{"formula": "Cs2Rb2OBr2", "sg": "I4/mmm", "xc": "MACE-MPA-0 (machine-learned potential)", "C11 [GPa]": 21.48, "C12 [GPa]": 4.57, "C13 [GPa]": 3.22, "C33 [GPa]": 12.88, "C44 [GPa]": -0.16, "largest normal-mode wavenumber at the simulation cell's Brillouin-zone center [cm⁻¹]": 224.5}
{"formula": "RbI2", "sg": "I4/mmm", "xc": "GGA-PBEsol", "C11 [GPa]": 11.67, "C12 [GPa]": 4.97, "C13 [GPa]": -0.20, "C33 [GPa]": 30.57, "C44 [GPa]": -0.16}
{"formula": "rhombohedral BaTiO3", "sg": "R3m", "xc": "GGA-PBEsol", "C11 [GPa]": 266.3, "C12 [GPa]": 78.93, "C13 [GPa]": 42.34, "C33 [GPa]": 249.3, "C44 [GPa]": 44.18}
{"formula": "D022 MoNi3", "sg": "I4/mmm", "xc": "EAM (force field)", "C11 [GPa]": 136.2, "C12 [GPa]": 198.1, "C13 [GPa]": 127.4, "C33 [GPa]": 159.6, "C44 [GPa]": 90.52}
{"formula": "TaHfGe", "sg": "P4/nmm", "xc": "PET-MAD-S 1.6 (machine-learned potential)", "C11 [GPa]": 155.1, "C12 [GPa]": 206.6, "C13 [GPa]": 68.11, "C33 [GPa]": 322.1, "C44 [GPa]": 66.84}
{"formula": "PdRhAs", "sg": "P4/nmm", "xc": "PET-OMat-S (machine-learned potential)", "C11 [GPa]": 199.1, "C12 [GPa]": 122.0, "C13 [GPa]": 116.2, "C33 [GPa]": 294.5, "C44 [GPa]": -2.62}
{"formula": "Sc5RhGa4", "sg": "P4/mmm", "xc": "PET-OMat-S (machine-learned potential)", "C11 [GPa]": 98.45, "C12 [GPa]": 77.48, "C13 [GPa]": 85.52, "C33 [GPa]": 72.51, "C44 [GPa]": 63.62}
{"formula": "AgAuTa", "sg": "P4/nmm", "xc": "EAM (force field)", "C11 [GPa]": 188.2, "C12 [GPa]": 34.40, "C13 [GPa]": 100.9, "C33 [GPa]": 134.0, "C44 [GPa]": 38.67}
{"formula": "lithium peroxide (LiO)", "sg": "P6̄m2", "xc": "WC", "C11 [GPa]": 170.8, "C12 [GPa]": 62.80, "C13 [GPa]": 0.23, "C33 [GPa]": 235.5}
{"formula": "PtSnTiS₆", "sg": "R3", "xc": "rVV10", "remark": "doubtful: the cell is unstable against strain in DFT", "C11 [GPa]": -58.35, "C12 [GPa]": 208.6, "C13 [GPa]": 18.57, "C33 [GPa]": 33.16, "C44 [GPa]": 5.89}
{"formula": "Au₂InSb", "sg": "P4/mmm", "xc": "PET-MAD-S 1.6 (machine-learned potential)", "C11 [GPa]": 94.80, "C12 [GPa]": 101.3, "C13 [GPa]": 46.68, "C33 [GPa]": 138.1, "C44 [GPa]": -6.90}
{"formula": "MoCuAl4", "sg": "P4/mmm", "xc": "EAM (force field)", "remark": "doubtful: it relaxed to a cell whose proportions differ from the given one's by over 8%", "C11 [GPa]": 57.92, "C12 [GPa]": 113.0, "C13 [GPa]": 70.82, "C33 [GPa]": 82.75, "C44 [GPa]": 10.96}
{"formula": "InCuLu", "sg": "P6̄2m", "xc": "GGA-PBEsol", "remark": "doubtful: the cell is unstable against strain in DFT", "C11 [GPa]": 144.6, "C12 [GPa]": 36.34, "C13 [GPa]": 99.84, "C33 [GPa]": 63.52, "C44 [GPa]": 74.41}
{"formula": "SrCu2Se2", "sg": "P-3m1", "xc": "GGA-PBEsol", "remark": "doubtful: the cell is unstable against strain in DFT", "C11 [GPa]": 119.1, "C12 [GPa]": 45.94, "C13 [GPa]": 42.15, "C33 [GPa]": 121.7, "C44 [GPa]": -31.01}
{"formula": "ordered Ba₂IrAl₀.₇₅Ga₀.₂₅", "sg": "R3m", "xc": "PET-OMAD-S (machine-learned potential)", "C11 [GPa]": 52.41, "C12 [GPa]": 30.27, "C13 [GPa]": -0.07, "C33 [GPa]": -0.06, "C44 [GPa]": -0.02, "largest normal-mode wavenumber at the simulation cell's Brillouin-zone center [cm⁻¹]": 310.8}
{"formula": "IrCu3", "sg": "P63/mmc", "xc": "SevenNet-l3i5 (machine-learned potential)", "C11 [GPa]": 199.7, "C12 [GPa]": 205.3, "C13 [GPa]": 122.1, "C33 [GPa]": 264.3, "C44 [GPa]": 27.19}